formula	case	functional	remark	Ta 4f7/2 binding energy shift relative to the substrate peak [eV]
distorted, bare (100) slab of cubic TaN	surface Ta atom (bonded to 5 N, and to O of the adsorbate; 0.5 Å below the adsorbate-free surface's top heavy atom) beside reacted acetic acid (split into C2H3O (on Ta) and OH (on Ta)), at a coverage of 0.65/nm²	PBEsol ΔSCF on r2SCAN+rVV10 geometries	its lab check passed, but had no case like this; the thin slab distorts; the surface is metastable, as it has a lower form; the slab is probably too thin, so it may be 0.4 eV off; other products may be lower	0.28